Calculations on W at the Σ5 (310)[001] symmetric tilt grain boundary in fcc Ir (substituting for Ir, 1.07 solute atoms per nm²) with PBEsol + Landauer transport (remark: the same calculation in r2SCAN missed its lab check on pure metals' clean boundaries; may not be converged) yield a specific resistance added to the clean boundary's of 0.044 fΩ m², a specific resistance of 0.828 fΩ m², a mean electron reflection probability of 63.0 % and a Landauer conductance per area of 0.7613 ×10¹⁵ S/m². With HSE06 on r2SCAN geometries, we obtain for a Zn atom (bonded to 5 O; 3.84 Å from the defect) at an O vacancy (charge +2; the missing O was bonded to 2 In and 1 Zn; nearest metals Zn at 2.1 Å, In at 2.4 Å, In at 2.4 Å, Zn at 3.0 Å and In at 3.3 Å) in amorphous InGaZnO_x (In/Ga/Zn molar ratio 5/1/6) (remark: such values missed their lab check; a learned potential made the glass; includes a lasting rearrangement of the glass) a quadrupole coupling C_Q of ⁶⁷Zn of 14.5 MHz. With optB88-vdW//rev-vdW-DF2, we obtain for MoOF4* dissociation to MoF4* + O* at the (321) surface of molybdenum (remark: the same calculation in rev-vdW-DF2 missed its lab check; it probably has a faster way to split; no saddle, as the path falls straight to the products) an energy of the proposed path's top above the adsorbed reactant of 0.13 eV and an energy of the proposed path's top relative to the gas-phase reactant of -4.32 eV. With HSE06, we obtain for Mg on In's site next to a vacancy of In in bixbyite In2O3 (Ia-3) (charge 0, spin 1, on the In site with 6 O at a mean 2.18 Å and the In site with 6 O at a mean 2.19 Å, about C1 symmetry, nucleus: O with 3 In at 2.07 to 2.15 Å, 2.82 Å from the atom with the most spin) an isotropic ¹⁷O hyperfine coupling a of -2.88 MHz, an axial ¹⁷O hyperfine coupling b (A∥ = a + 2b) of -2.68 MHz, a quadrupole coupling eQVzz/h of ¹⁷O of 5.87 MHz, a field-gradient asymmetry η of 0.41, a net spin on the atom (in its Voronoi cell) of 0.028 electrons and a net s spin on the atom (in its PAW sphere) of 0.001 electrons. With HSE06, we obtain for interstitial O near the interface of amorphous HfO2 on amorphous In3GaZn2O8 (1.8 Å into the amorphous In3GaZn2O8 from interface 1, bonded to 1 Hf + 1 O at charge +2, bonded to 1 Hf + 2 Zn at charge -2, Fermi level at the VBM of amorphous In3GaZn2O8, against O2 molecules) (remark: one site in one model; not checked against measurements) a formation energy (charge 0) of 0.76 eV. Calculations on the reaction Si-CH3 + CH3OH → Si-OCH3 + CH4 of one molecule with one Si-CH3 bond in carbon-doped oxide (SiCOH) with two CH3 for every three Si (amorphous Si27C18O45H54 model) (at one 1.84 Å bond picked for a low transition state and for a low product, with the attacked Si bonded to 3 O and 1 C, and the leaving C to 3 H and 1 Si at angles of 109°, 112° and 112° to the bond) with r2SCAN+rVV10 (remark: this method missed its lab check on reaction energies; the glass is a bond-switching model) yield a reaction energy (from the free gas and the empty glass, with the by-product removed to the gas, negative if favourable) of -1.42 eV. With harmonic transition-state theory on optB88-vdW//rev-vdW-DF2, we obtain for the dissociation step Si2Cl6(a) → 2 SiCl3(a) on PtSi(011) with an outermost Si layer (cell edges b < a < c) (remark: the same calculation in rev-vdW-DF2 missed its lab check on barriers; DFT didn't follow the whole path) a log10 of the forward rate constant in s⁻¹ (200 °C) of 7.0, a log10 of the forward rate constant in s⁻¹ (300 °C) of 8.0, a log10 of the forward rate constant in s⁻¹ (400 °C) of 8.6, a log10 of the backward rate constant in s⁻¹ (300 °C, per site at unit coverages) of -6.5 and a log10 of the reaction probability per collision from the gas (300 °C) of -3.5. Calculations on the N-Cu pair (N_O–Cu_i) in alpha-quartz SiO2 (P3221, trigonal) (charge +2, spin 1, about C1 symmetry, nucleus: Si with 3 O at 1.57 to 1.64 Å and 1 N at 1.77 Å, 1.77 Å from the atom with the most spin, mean of 2 alike) with DD-PBE0 on HSE06 geometries (remark: the isotropic part lacks core polarization) yield an isotropic ²⁹Si hyperfine coupling a of 17.4 MHz and an axial ²⁹Si hyperfine coupling b (A∥ = a + 2b) of -0.49 MHz. With RPBE//PBE0-D3(BJ), we obtain for the gas-phase reaction CH3CH(CH3)NCCH2 → CH3CHCH2 + CH2CNH (remark: not checked against measurements) a reaction enthalpy at 298 K of 54.1 kJ/mol. Calculations on the TaI5 + N2H4 → Ta(NH2NH)I4 + HI protolysis transition state in the gas phase (S = 0 pathway, step 2 of 2) with ωB97X-D3(BJ) yield a H-I distance (bond that the reaction forms) of 1.72 Å and a H-I Mayer bond order (bond that the reaction forms) of 0.80. With binary-encounter-Bethe (BEB) theory on Hartree-Fock orbitals with an ωB97M-V threshold, we obtain for gaseous As(NH2)2 (name: diamidoarsenic) (remark: not checked against measurements) an electron-impact ionization rate coefficient (Maxwellian electrons, kT = 2 eV) of 7e-16 m³/s, an electron-impact ionization rate coefficient (Maxwellian electrons, kT = 3 eV) of 3.6e-15 m³/s, an electron-impact ionization rate coefficient (Maxwellian electrons, kT = 5 eV) of 1.7e-14 m³/s and an electron-impact ionization rate coefficient (Maxwellian electrons, kT = 10 eV) of 7.3e-14 m³/s. With PBEsol, we obtain for Pca2₁ ZrO2 with 3.12% Be on cation sites, compensated by vacancies on 1.56% of O sites (σ = 0, Zr31BeO63 SQS (one configuration), homogeneous P reversal through P4_2/nmc) (remark: the same calculation in r2SCAN+rVV10 missed its lab check; real films switch at far lower fields) an intrinsic coercive field from the path's steepest slope (forward) of 6.9 MV/cm and an intrinsic coercive field from the path's steepest slope (backward) of 14.8 MV/cm. Calculations on the model's 25 Al atoms bonded to four O in the amorphous Al2O3 in a stack of bilayer of a-Al2O3 on top of a-InGaZn4O7 with PBEsol on HSE06 geometries (remark: atoms' shifts narrowly missed their lab check; one small model of the interface; the frozen core made Al's shifts 12% off in test molecules) yield a mean initial-state Al 2p binding-energy shift (relative to the mean line inside the amorphous Al2O3) of 0.00 eV, a lowest initial-state Al 2p binding-energy shift (relative to the mean line inside the amorphous Al2O3) of -0.92 eV and a highest initial-state Al 2p binding-energy shift (relative to the mean line inside the amorphous Al2O3) of 0.90 eV. With scalar-relativistic r2SCAN, we obtain for an isolated Sn⁰–Ta⁰ atom pair (energetically lowest electronic state obtained) a highest occupied orbital energy (1.5 Å apart) of -4.47 eV, a highest occupied orbital energy (1.6 Å apart) of -4.07 eV, a highest occupied orbital energy (1.8 Å apart) of -4.73 eV, a highest occupied orbital energy (2 Å apart) of -4.75 eV, a highest occupied orbital energy (2.2 Å apart) of -4.75 eV and a highest occupied orbital energy (2.4 Å apart) of -4.51 eV. Calculations on the gas-phase reaction ZrI3 → ZrI2 + I with RPBE//PBE0-D3(BJ) (remark: not checked against measurements; a ground state's spin is unsure) yield a reaction enthalpy at 298 K of 336.9 kJ/mol. Calculations on the aqueous-phase oxidation of Ge(SiH3)(OH)2-SiH3 (a cluster representing SiGe) at the Ge-Si bond by the HO2⁻ ion (4 more waters included explicitly, 1 mol dm⁻³ etchant, oxidation proceeds stepwise) with ωB97M-V/SMD//B3LYP-D4 (remark: this method missed its lab check; ωB97M-V's barriers for Ge and SiGe are far above those from measured etch rates) yield a Gibbs energy barrier at 25 °C (largest rise from the reactants or any minimum reached first) of 17.3 kJ/mol, a log10 of the Eyring rate per bond in s⁻¹ (25 °C, 1 mol/L of etchant) of 9.8 and a log10 of the second-order Eyring rate constant per bond in L mol⁻¹ s⁻¹ (25 °C, dilute limit) of 9.8.